Simulation summary

[hybrid DFT (HSE06)] o-hafnium oxide [Pca21, No. 29], substitutional F on the O site complexed with substitutional F on the O site (FO–FO), charge +1, spin 1/2, on the O site with 3 Hf at a mean 2.10 Å and the O site with 3 Hf at a mean 2.10 Å, about C1 symmetry, nucleus: Hf with 7 O at 2.06 to 2.23 Å, 3.33 Å from the atom with the most spin (remark: this charge is never the stable one; the electron may be partly the host's own): net spin on the atom (in its Voronoi cell) = 0.063 electrons, net p spin on the atom (in its PAW sphere) = 0.001 electrons, net d spin on the atom (in its PAW sphere) = 0.051 electrons
[DFT (r2SCAN)] zincblende SiGe, substitutional B on the Ge site complexed with substitutional P on the Si site (BGe–PSi), an ordered alloy, charge 0, C3v symmetry, atom: the defect's P, with 1 B and 3 Ge as neighbours: single-atom (Einstein) wavenumber (stiffest axis, with all other atoms held) = 315 cm-1, single-atom (Einstein) wavenumber (middle axis, with all other atoms held) = 314 cm-1, single-atom (Einstein) wavenumber (softest axis, with all other atoms held) = 303 cm-1
[HSE06 ΔSCF on r2SCAN geometries] glassy In2O3, In atom (neighbours O at 2.07, 2.10, 2.11, 2.22, 2.25 and 2.57 Å; nearest metal In at 3.05 Å), melt-quench model no. 6, without defects (remark: not checked against measurements; a learned potential made the glass): core-level In 3d binding-energy shift (relative to its element's mean in the defect-free film) = -0.04 eV
[DFT (r2SCAN)] diffusion of Al within the plane of the Σ3 (112)/[1-10] symmetric tilt GB of FCC Ir (remark: this method missed its lab check): energy of the substitutional Al above the most stable state of Al there = 0.00 eV, energy of the pair of substitutional Al and a vacancy on Ir sites above the most stable state of Al there = 1.42 eV, energy of the Al interstitial or interstitialcy above the most stable state of Al there = 2.29 eV
[harmonic transition-state theory on RPBE//rev-vdW-DF2] the reaction CH3CH2I* → CH3CHI* + H* on Rh(111) precovered with 9.9 CO per nm², 1.01 nm² cell (remark: the layer rearranges into a higher form than its reference, and a lower one may exist; an adsorbed state may be short-lived): log10 of the backward rate constant in s⁻¹ (300 °C, per site at unit coverages) = 10.4
[DFT (r2SCAN)] Mo2C (dimolybdenum carbide) [Pbcn, No. 60], substitutional Cd on the C site (CdC) (remark: not checked against measurements): solution energy (against bulk Cd and diamond) = 7.85 eV
[TASK] C atom in an interstitial position near the boundary between nitrided SiO2 and 4H-SiC polar faces, 5.6 Å into the amorphous SiO2 from interface 2, the C face, (000-1), of 4H-SiC against nitrided SiO2, bonded to 2 O + 1 Si at charge +2, bonded to 1 O + 2 Si at charge -2 (remark: one site in one model; includes a wider rearrangement of the stack; its rebonding leaves an atom further out short of a bond; involves a charge that breaks a bond of the interface's own; the defect moves or rebonds away from this site; not converged with the cell's size; the same calculation in HSE06 missed its lab check): effective correlation energy U (charge 0) = 1.76 eV, effective correlation energy U (charge -1) = 1.99 eV
[RPBE + a Boltzmann size-effect model] RuTiP [P-62m, No. 189], (11-20)-oriented single crystal, current in the (11-20) plane at 90° to [0001], completely diffuse boundary scattering at the surfaces (remark: not checked against measurements; its bulk resistivity comes from a calculation that missed its lab check; the phonons aren't converged; the lattice has imaginary phonons at 295 K in one or more functionals; the mean free path is too short for Boltzmann transport to be reliable): thin-film resistivity at 295 K (5 nm thick) = 825 μΩ cm, thin-film resistivity at 295 K (10 nm thick) = 812 μΩ cm, thin-film resistivity at 295 K (20 nm thick) = 806 μΩ cm